Computed values

Pt4Cu5Al in P-1, no. 2; EAM (force field) (remark: without LO-TO splitting); top zone-centre optical mode 311 cm-1
Zr2BN in Cmcm, (001) surface, 4.8 Å film; GGA-PBEsol; E_surf 2.76 J m⁻²
ZnTe in F-43m; HSE; a 6.146 angstrom [experiment: a = 6.104 Å (sphalerite)]
WRhNi6 in I4/mmm, (100) surface, 9.1 Å film; SevenNet-l3i5 (machine-learned potential); E_surf 2.15 J m⁻²
Tl2Cu2ZrS4 in C2/m, no. 12, (010) slab, 5.6-Å-thick slab; r²SCAN; VBM depth below vacuum 4.72 eV
MgSc3In2, (110)-oriented film, ca. 8 Å thick, outermost indium exchanged for aluminum; HSE; calculated bandgap energy 0.00 eV
Fe2Pd8Al in C2/m, no. 12, (100) slab, 13.2-Å-thick slab; PET-OMat-S (machine-learned potential); E_surf 1.66 J m⁻²
K3ScH6 in C2/m, no. 12; DFT-LDA (remark: doubtful: it includes the strain energy of another functional's geometry); heat of formation -0.45 eV per atom
Ru2ZnAl3 in P4/mmm, no. 123, Ag_Zn center, sublattice concentration 1/4; rMS-RPBEl (remark: doubtful); electronic DOS in a window of about ±0.4 eV centered on the Fermi energy 0.299 states/eV per atom
InGa3Al2N6 in C2, no. 5, (100) slab, 14.4-Å-thick slab; r²SCAN; E_surf 2.14 J m⁻²
TaRhCoZn in F-43m, no. 216, V_Zn^{0} center, supercell size: 32 atoms; BEEF-vdW; electronic DOS in a window of about ±0.4 eV centered on the Fermi energy 0.623 states/eV per atom; spin polarization ratio near the Fermi energy 27.52 %; total spin magnetic moment of the cell 5.185 μB; max. atomic spin moment ms 0.699 μB
Mg2NiAl3 in P63/mmc, no. 194, V_Al^{0} center, supercell size: 36 atoms; BEEF-vdW; electronic DOS in a window of about ±0.4 eV centered on the Fermi energy 0.337 states/eV per atom